Simulation summary

PBEsol predicts that the band of the antisymmetric Si-N stretch of N bonded to two C and Si (mixed with the symmetric N-C stretch of CH3 bonded to N; one mode per cell) at the reacting site after the step N-H* + SiMe2(NMe2)2 → N-SiMe(NMe2)2* + CH4 on β-Si3N4(0001) with NH2 and NH coverages of 6.0 and 6.0 nm⁻² (simulation cell of 1.5 nm²) (remark: such values missed their lab check in r2SCAN+rVV10; the product may have lower forms) has a harmonic wavenumber of 651 cm-1.

RPBE on r²SCAN geometries gives Ir migration by the vacancy mechanism in ZrC (Fm-3m) (on Zr's site, paired with a vacancy of Zr) (remark: not checked against measurements) a solute-vacancy binding energy (positive if they attract) of 2.31 eV.